ωB97X-D3(BJ) gives the product complex (PC) for the ligand exchange Ta(CH₃O)₅(g) + SiH₂Cl₂(g) → Ta(CH₃O)₄Cl(g) + SiH₂ClOCH₃(g) (multiplicity = 1) a length of the Ta–O bond that is cleaved in the reaction of 2.19 Å, a Mayer bond index of the Ta-O bond that the reaction cleaves of 0.40, a length of the Si–Cl bond that is cleaved in the reaction of 3.56 Å, a Mayer bond index of the Si-Cl bond that the reaction cleaves of 0.00, a tantalum–chlorine distance for the bond that the reaction forms of 2.42 Å and a Ta–Cl Mayer BO (bond made in the reaction) of 0.96.

B3LYP-D4/C-PCM gives TS2 (TaO(OH)₂-OTaO(OH)₂ + HF, Ta–O cleavage, Ta₂O₅ cluster model, aq.) (1 further explicit water, etchant at 1 mol/L, a path on which the metal first binds the new group; at this point: Ta-O breaks) an interatomic distance r(Ta-O) for the bond to the departing group of 3.105 Å and a magnitude of the imaginary wavenumber of 76 cm^-1.

ωB97X-D3(BJ) gives the gas-phase protolysis TaF5 + CH3CH2OH → Ta(CH3CH2O)F4 + HF a Ta-O bond length in the first product (bond formed by the reaction) of 1.83 Å, a Mayer bond order (MBO) of the newly formed Ta–O bond in the first product of 1.22, a Hirshfeld charge q(Ta) in the first product of 0.97 e, a length of the new hydrogen–fluorine bond in the second reaction product of 0.93 Å and a second-product Mayer bond order for the newly created H–F bond of 0.97.

B3LYP-D4/C-PCM predicts that TS1 for Ta–O bond cleavage in TaO(OH)₂-OTaO(OH)₂ (Ta₂O₅ cluster model) by aqueous HF₂⁻ (3 further explicit waters, etchant at 1 mol/L, a path on which the metal first binds the new group; at this point: Ta-F forms and H transfer) has an interatomic distance r(Ta-O) for the bond to the departing group of 2.106 Å, a magnitude of the imaginary wavenumber of 84 cm^-1, a r(Ta–F, forming) of 3.032 Å and an angle of the bond being formed to the leaving-group bond of 77 °.